According to DFT (PBEsol), Pt2Si (I4/mmm) (uniaxial strain ∥ [100]: +2.25%, transverse dimensions constant) has a density of states within about 0.2 eV of the Fermi level of 0.268 states/eV per atom, a mean Fermi velocity of 9.832 10⁵ m/s, a Drude plasma energy (mean over directions) of 7.068 eV, a resistivity times mean free path, ρλ (mean over directions) of 10.94 10⁻¹⁶ Ω m², an energy relative to the unstrained cell of 7.791 meV/atom and a uniaxial stress, positive in tension of 6.981 GPa.

According to PET-OMAD-S (machine-learned potential), Y3PbS4 (Pm-3m) has a shear modulus (Hill average) of 29.20 GPa, a Young's modulus (Hill average) of 78.61 GPa, a highest zone-centre vibration of the computed cell of 259.4 cm⁻¹, an energy of mixing from YS and PbS in the Fm-3m structure of 104.0 meV/atom, a Poisson's ratio (Hill average) of 0.346 and a longitudinal speed of sound in a polycrystal of 4.640 km/s.